[RPBE] ordered Ta0.5Nb0.5N in Pmma: calculated E_gap = 0.0 eV
[PBE] Ta2S5 in Cmmm: B0 = 77 GPa
[optB86b-vdW] MnFeP2Te6, ultrathin sheet: magnetic moment = 0.5 μ_B/atom
[PBEsol] GaNbC2 in P6_3mc: average volume per atom = 13 A^3/atom
[LDA] Al2AgCu in P-6m2: DOS near EF (about ±0.2 eV) = 0.310 states/eV per atom, mean magnitude of the group velocity on the Fermi surface = 8.174 10⁵ m/s
[PBE] ordered Hf0.5Zr0.5N in C2/m, uniaxial [100] strain of +3%: a = 11.03 Å, lattice parameter b = 3.195 Å, c = 11.13 Å, crystallographic density Dx = 10.25 g/cm3, mean nearest-neighbour distance = 2.268 Å, shortest N–neighbor distance in the first coordination shell = 2.256 Å
[PBE] rutile ZnF2: calculated minimum direct band gap = 3.515 eV; vs expt.: band gap 7.0 eV
[PBE+D3(BJ)] BiSbSeTe2 in P1 (remark: doubtful: it relaxed to a cell whose proportions differ from the given one's by over 8%): average volume per atom = 31 A^3/atom
[PET-OMat-S (machine-learned potential)] Ca2In3As3 in P4mm: lowest ω_opt(Γ) (< 0 if imaginary) = 40.86 cm-1
[r2SCAN] Pb2ZrSnO6 in P4mm: ΔEf = -2.2 eV atom⁻¹
[PBE] TiVO4 in I-4m2, -3% biaxial (110) strain at constant perpendicular cell length: DOS near EF (about ±0.2 eV) = 0.486 states/eV per atom, spin polarization around the Fermi energy = 89.50 %, highest spin moment of any atom = 0.917 μB, average in-plane normal stress (+ tensile, − compressive) = -12.27 GPa
[PET-OMat-S (machine-learned potential)] W2Co2CuAl3 in Pmmm (remark: doubtful: it relaxed to a cell whose proportions differ from the given one's by over 8%; without LO-TO splitting): highest-frequency Γ mode without LO–TO splitting = 371 cm-1
[PBEsol] Ta2NbGe3Si3 in C2, uniaxial [100] strain of +0.5%: longest Ge–neighbour distance in the first coordination sphere = 2.853 Å, mean lateral strain ε_lat = -0.087 %
[HSE06] BiAsSeTe2, sheet: calculated E_gap = 0.9 eV
[r2SCAN] spinel Co2TiO4 in Fd-3m: magnetic moment = 0.9 μ_B/atom
[PBEsol] TiGe in F-43m, same cell size and shape as SnGe: mean nearest-neighbour distance = 2.647 Å, mean distance between the titanium site and the 4 closest atoms = 2.647 Å
[PBEsol] PbHgSeTe in R3m, under 2 GPa pressure: a = 4.260 Å, c = 20.40 Å, crystallographic density Dx = 9.546 g/cm3, mean nearest-neighbour distance = 2.930 Å, mean distance between the mercury site and the 6 closest atoms = 2.927 Å
[r2SCAN+rVV10] RbOs2Se6 in Fd-3m: calculated E_gap = 0.0 eV
[PBE+U] TaNb2VO10 in Pm, under 12 GPa pressure: me* = 1.40 m_0
[r2SCAN] PtCo2Ge6 in Immm: DOS near EF (about ±0.2 eV) = 0.299 states/eV per atom
[rev-vdW-DF2] ordered SnSi1.5Ge0.5C2 in P3m1, biaxially strained by -0.75% in the (0001) plane: εzz (z normal to the (0001) plane) = 0.100 %
[MACE-MPA-0+D3(BJ) (machine-learned potential)] ordered InTe0.5Se0.5 in Cm, ordered Cm structure with 48% unlike-atom pairs: average volume per atom = 33 A^3/atom
[PBEsol] ordered CuI0.25Cl0.75 in P-43m, biaxially strained by -1% in the (111) plane: average volume per atom = 20 A^3/atom
[mBJ] BaSnTi2O6 in Amm2: directionally averaged hole effective mass (harmonic mean) = 2.082 m_0
[PET-MAD-S 1.6 (machine-learned potential)] MoSiC2 in P63mc: VRH shear modulus G = 97.30 GPa, Young's modulus (Voigt–Reuss–Hill average) = 253.4 GPa, elastic stiffness coefficient c11 = 355.4 GPa, elastic stiffness coefficient c12 = 128.7 GPa, elastic stiffness coefficient c13 = 135.0 GPa, elastic stiffness coefficient c33 = 419.8 GPa
[MACE-MPA-0 (machine-learned potential)] PdAuSn8 in C222, biaxially strained by -1.5% in the (001) plane: average volume per atom = 25 A^3/atom
[PBEsol] Ti2CO2 in I-4m2, at 9 GPa (remark: doubtful): mean high-frequency relative permittivity = 10.19
[PBE] MoAg in Cmmm, uniaxial [100] strain of -3%: calculated E_gap = 0.0 eV
[RPBE] GeSb2S4, sheet, -1% biaxial strain in its plane (remark: doubtful): electron affinity = 4.6 eV
[MACE-MPA-0 (machine-learned potential)] CdMn5Se6 in C2/m (remark: not the ground state): ΔEf = -0.4 eV atom⁻¹
[LDA] HfC2 in P6/mmm, same cell size and shape as HfB2: DOS near EF (about ±0.2 eV) = 0.286 states/eV per atom, mean magnitude of the group velocity on the Fermi surface = 8.358 10⁵ m/s
[LDA] As3AlB2N6 in Amm2 (remark: doubtful): DOS near EF (about ±0.4 eV) = 0.251 states/eV per atom